Calculated properties

## gaseous ScCl3(SMe2)
PBE0-D3(BJ) results
shortest Sc–Cl bond distance between the central atom and a ligand: 2.295 Å
d_max(Sc-Cl), center to ligand: 2.305 Å
coordination bond length Sc-S, central atom to ligand: 2.612 Å
intrinsic atomic orbital charge on the central Sc: 1.18 e
QTAIM charge on the central Sc: 1.97 e

## gaseous ScCl3(AsH3)⁻, doublet, anion of: (arsine)trichloroscandium
ωB97X-D3(BJ) results
shortest central atom–ligand distance d(Sc–Cl): 2.406 Å
longest center-to-ligand Sc–Cl distance: 2.438 Å
Sc–As interatomic distance: 2.781 Å
smallest As–Sc–Cl valence angle: 80 degrees
largest As–Sc–Cl bond angle: 140 degrees
minimum bond angle θ(Cl–Sc–Cl): 113 degrees